formula & space group & case & method & Re magnetic moment at the saddle point [μ_B] & relaxation volume at the saddle point [Å3] & minimum Re-Si distance at the transition state [Å] & minimum Re-Ta distance at the transition state [Å] \\
\hline
TaSi$_{2}$ & No. 180 & diffusion of interstitial rhenium & r2SCAN meta-GGA & 0 & 21.4 & 2.28 & 2.56 \\